First-principles data

cubic BaPO3 (space group Fm-3m) by hybrid DFT (HSE06) => calculated minimum direct band gap 3.210 eV
orthorhombic YAgSSe (space group Cmm2) by r²SCAN+D3(BJ)-ATM => static dielectric constant 17
hexagonal ZrPdGa (space group P-6m2) by hybrid DFT (HSE06) => lowest zone-center optical phonon frequency (negative if imaginary) 99.64 cm^-1
YScCTe (space group P-6m2) by DFT (r2SCAN) => heat of formation -1.1 eV atom⁻¹